{"formula": "Fe10AlGa5", "sg": "Immm", "xc": "DFT-r2SCAN", "remark": "doubtful: it relaxed to a cell whose proportions differ from the given one's by over 8%", "electronic density of states near the Fermi level (within about 0.4 eV) [states/eV per atom]": 0.490, "spin polarization near the Fermi level [%]": -34.96, "largest atomic spin magnetic moment [μ_B]": 2.734}
{"formula": "Sr3Ta2O3S4", "sg": "P63", "case": "on the lattice of Ba3Ta2O3S4", "xc": "BEEF-vdW", "electronic density of states near the Fermi level (within about 0.4 eV) [states/eV per atom]": 0.289}
{"formula": "Mn2Fe4CoNi5", "sg": "Pmm2", "case": "-0.5% uniaxial strain along [010]", "xc": "DFT-PBEsol", "electronic density of states near the Fermi level (within about 0.4 eV) [states/eV per atom]": 1.147, "spin polarization near the Fermi level [%]": 10.73, "largest atomic spin magnetic moment [μ_B]": 2.533, "E(ε) − E(0) [meV/atom]": 0.178, "uniaxial stress σ (positive in tension) [GPa]": -1.214}
{"formula": "TaSeS", "sg": "R3m", "case": "R3m order with 30% unlike pairs", "xc": "r2SCAN+D3(BJ)", "electronic density of states near the Fermi level (within about 0.4 eV) [states/eV per atom]": 0.616, "energy relative to the R3m ordering with 15% unlike pairs [meV/atom]": -1.127}
{"formula": "HfNb2AlC2", "sg": "P63/mmc", "xc": "DFT-HSE06", "electronic density of states near the Fermi level (within about 0.4 eV) [states/eV per atom]": 0.236}
{"formula": "Pb3Si13", "sg": "R3m", "xc": "DFT-PBEsol", "electronic density of states near the Fermi level (within about 0.4 eV) [states/eV per atom]": 0.173}
{"formula": "V2Re2Se5Te3", "sg": "P3m1", "xc": "rev-vdW-DF2", "electronic density of states near the Fermi level (within about 0.4 eV) [states/eV per atom]": 0.702, "spin polarization near the Fermi level [%]": -11.16}
{"formula": "TiW2AlC2", "sg": "P63/mmc", "case": "+3% biaxial strain in the (0001) plane, other dimensions held", "xc": "DFT-PBEsol", "electronic density of states near the Fermi level (within about 0.4 eV) [states/eV per atom]": 0.461, "E(ε) − E(0) [meV/atom]": 37.71, "average in-plane stress (tensile positive) [GPa]": 15.63}
{"formula": "GeSi12C", "sg": "R3m", "case": "+1% biaxial strain in the (0001) plane", "xc": "DFT-r2SCAN", "electronic density of states near the Fermi level (within about 0.4 eV) [states/eV per atom]": 0.043, "E(ε) − E(0) [meV/atom]": 2.617, "average in-plane stress (tensile positive) [GPa]": 2.199}
{"formula": "PtNi3Cu2", "sg": "P-3m1", "xc": "r2SCAN+rVV10", "electronic density of states near the Fermi level (within about 0.4 eV) [states/eV per atom]": 0.918, "spin polarization near the Fermi level [%]": -60.50, "largest atomic spin magnetic moment [μ_B]": 0.730}
{"formula": "BaLaFeRuO6", "sg": "I-4", "xc": "DFT-PBEsol", "electronic density of states near the Fermi level (within about 0.4 eV) [states/eV per atom]": 0.649, "spin polarization near the Fermi level [%]": 11.04, "largest atomic spin magnetic moment [μ_B]": 3.460}
{"formula": "TaOsP", "sg": "Pnma", "xc": "MS-PBEl", "electronic density of states near the Fermi level (within about 0.4 eV) [states/eV per atom]": 0.363}
{"formula": "Pb5SnS5Te", "sg": "P3m1", "case": "-1% biaxial strain in the (0001) plane", "xc": "DFT (LDA)", "electronic density of states near the Fermi level (within about 0.4 eV) [states/eV per atom]": 0.065}
{"formula": "Nb2W3TiC6", "sg": "P4mm", "xc": "DFT-r2SCAN", "electronic density of states near the Fermi level (within about 0.4 eV) [states/eV per atom]": 0.404}
{"formula": "filled skutterudite LaOs4As12", "case": "at 3 GPa", "xc": "DFT-PBEsol", "electronic density of states near the Fermi level (within about 0.4 eV) [states/eV per atom]": 0.545}
{"formula": "PtRu5Al6", "sg": "Cmmm", "case": "on the lattice of PtNi5Al6", "xc": "DFT-r2SCAN", "electronic density of states near the Fermi level (within about 0.4 eV) [states/eV per atom]": 0.479}
{"formula": "BaCa3Ni6Cu2", "sg": "R3m", "xc": "DFT-r2SCAN", "electronic density of states near the Fermi level (within about 0.4 eV) [states/eV per atom]": 0.626}
{"formula": "Mn5Ni", "sg": "P63/mmc", "xc": "OFR2", "remark": "doubtful", "electronic density of states near the Fermi level (within about 0.4 eV) [states/eV per atom]": 1.122, "spin polarization near the Fermi level [%]": 15.07, "largest atomic spin magnetic moment [μ_B]": 3.078}
{"formula": "Nb2MoWS6Se2", "sg": "P1", "case": "-2% biaxial strain in the (001) plane", "xc": "DFT (LDA)", "electronic density of states near the Fermi level (within about 0.4 eV) [states/eV per atom]": 0.488}
{"formula": "Fe2Ni9Si", "sg": "P4/mmm", "xc": "DFT-r2SCAN", "electronic density of states near the Fermi level (within about 0.4 eV) [states/eV per atom]": 0.578, "spin polarization near the Fermi level [%]": -50.51, "largest atomic spin magnetic moment [μ_B]": 3.213, "atomic orbital magnetic moment (most magnetic element) [μ_B]": 0.036}
{"formula": "TaV2Rh3Ni6", "sg": "C2/m", "xc": "DFT-HSE06", "electronic density of states near the Fermi level (within about 0.4 eV) [states/eV per atom]": 0.427}
{"formula": "YSi3", "sg": "I4/mmm", "xc": "DFT-r2SCAN", "electronic density of states near the Fermi level (within about 0.4 eV) [states/eV per atom]": 0.342, "arithmetic mean of the Voigt and Reuss shear moduli [GPa]": 51.76, "polycrystalline Young's modulus (Hill) [GPa]": 130.8, "elastic modulus C11 [GPa]": 150.2, "elastic modulus C12 [GPa]": 60.60, "elastic modulus C13 [GPa]": 58.16}
{"formula": "Zr3SnSe6Te2", "sg": "P1", "case": "at 2 GPa", "xc": "rev-vdW-DF2", "electronic density of states near the Fermi level (within about 0.4 eV) [states/eV per atom]": 0.300}
{"formula": "Ba3SrFe2Se9", "sg": "P3m1", "case": "at 1.5 GPa", "xc": "SOGGA", "remark": "not the ground state", "electronic density of states near the Fermi level (within about 0.4 eV) [states/eV per atom]": 0.748, "largest atomic spin magnetic moment [μ_B]": 2.898}
{"formula": "Fe2Co7Pt3", "sg": "Cm", "case": "-3% biaxial strain in the (001) plane", "xc": "vdW-DF2", "electronic density of states near the Fermi level (within about 0.4 eV) [states/eV per atom]": 1.008, "spin polarization near the Fermi level [%]": -49.93, "largest atomic spin magnetic moment [μ_B]": 2.643}
{"formula": "Ni7Ge4", "sg": "Imm2", "xc": "BEEF-vdW", "electronic density of states near the Fermi level (within about 0.4 eV) [states/eV per atom]": 0.522}
{"formula": "MoW3Rh8", "sg": "Cm", "case": "Cm order", "xc": "DFT-PBEsol", "electronic density of states near the Fermi level (within about 0.4 eV) [states/eV per atom]": 0.739}
{"formula": "Pd3Te8", "sg": "R-3", "xc": "AM05", "electronic density of states near the Fermi level (within about 0.4 eV) [states/eV per atom]": 0.528}
{"formula": "TiAl2", "sg": "I4_1/amd", "xc": "DFT-PBEsol", "electronic density of states near the Fermi level (within about 0.4 eV) [states/eV per atom]": 0.451}
{"formula": "Pb5Ge6C", "sg": "Pm", "xc": "HSE12", "electronic density of states near the Fermi level (within about 0.4 eV) [states/eV per atom]": 0.321}
{"formula": "CoPtO4", "sg": "I41md", "case": "no spin", "xc": "DFT-r2SCAN", "remark": "doubtful", "electronic density of states near the Fermi level (within about 0.4 eV) [states/eV per atom]": 0.594, "ΔE vs. the FM-initialized calculation [meV per Co atom]": 22.65}
{"formula": "Sb8O8Te3S", "sg": "P4/mmm", "xc": "SG4", "electronic density of states near the Fermi level (within about 0.4 eV) [states/eV per atom]": 0.136}